First-principles data

According to rev-vdW-DF2, Zn2SnTe3 (P3m1) (on the lattice of Zn2GeTe3) has a mean nearest-neighbour distance of 2.682 angstrom and a Sn-site bond length averaged over the 4 nearest neighbours of 3.049 angstrom.
At the PBE+D3(BJ) level, NbWS2Se2 (P-6m2, no. 187) (+3% uniaxial strain along [11-20], other dimensions held) shows a mean nearest-neighbour distance of 2.498 angstrom, a d_min(Nb–first shell) of 2.564 angstrom and a longest Nb bond length in the first coordination shell of 2.579 angstrom.
According to PBE, BaLa3P3S (P-6m2) (on the lattice of BaLa3As3S) has a mean nearest-neighbour distance of 2.994 angstrom and a mean first-shell distance ⟨R⟩ for the P site of 3.007 angstrom.
At the PBE+D3(BJ) level, ordered BiTe0.5Se0.5 (P3m1, no. 156) (+2% biaxial strain in the (0001) plane, other dimensions held) shows a mean nearest-neighbour distance of 3.043 angstrom, a d_min(Se–first shell) of 2.926 angstrom and a longest Se bond length in the first coordination shell of 3.149 angstrom.
According to r2SCAN, SrPd2Sb2 (I4/mmm, no. 139) (on the lattice of SrPd2Ge2) has a mean nearest-neighbour distance of 2.703 angstrom and a Sb-site bond length averaged over the 5 nearest neighbours of 2.555 angstrom.
At the PBEsol level, HfWO5 (I4mm, no. 107) (on the lattice of TiWO5) shows a mean nearest-neighbour distance of 1.816 angstrom and a Hf-site bond length averaged over the 5 nearest neighbours of 1.927 angstrom.
According to PBE, hexagonal CsCdBr3 (+2% uniaxial strain along [11-20], other dimensions held) has a mean nearest-neighbour distance of 3.046 angstrom, a d_min(Cd–first shell) of 2.814 angstrom and a longest Cd bond length in the first coordination shell of 2.822 angstrom.
At the PBE level, Nb3Mo2N5 (C2/m, no. 12) (on the lattice of Nb3Cr2N5) shows a mean nearest-neighbour distance of 2.112 angstrom and a Mo-site bond length averaged over the 6 nearest neighbours of 2.147 angstrom.
According to PBEsol, NaLaTi2O6 (P4/mmm, no. 123) (+2.4% uniaxial strain along [010], other dimensions held) has a mean nearest-neighbour distance of 2.056 angstrom, a d_min(La–first shell) of 2.622 angstrom and a longest La bond length in the first coordination shell of 2.815 angstrom.
At the PBE level, an atomically thin sheet of Bi2Te2S (+4% biaxial strain in its plane) shows a mean nearest-neighbour distance of 3.079 angstrom, a thickness t measured between outermost atomic centres of 6.792 angstrom, a d_min(S–first shell) of 3.072 angstrom and a longest S bond length in the first coordination shell of 3.072 angstrom.
At the PBE level, hcp Li (+2% uniaxial strain along [11-20], other dimensions held) shows a mean nearest-neighbour distance of 3.044 angstrom, a d_min(Li–first shell) of 3.044 angstrom and a longest Li bond length in the first coordination shell of 3.100 angstrom.
According to PBEsol, Cu2InGaO4 (P-3m1, no. 164) (+1.12% shear strain between [1-100] and [0001]) has a mean nearest-neighbour distance of 1.899 angstrom, a d_min(Ga–first shell) of 2.046 angstrom and a longest Ga bond length in the first coordination shell of 2.048 angstrom.